First-principles data

Crystal & Symmetry & System & Method & Result \\
\hline
USbS & P4/nmm & - & r2SCAN & visible transmittance T_vis at a film thickness of 10 nm 49 % \\
ScRhAu2 & I4/mmm & 197Au Mössbauer parameters & r2SCAN & Au Mössbauer ΔE_Q 0.38 mm/s; Au-site V_zz 3.60 ×10²¹ V/m²; η_Q(Au) 0.00 \\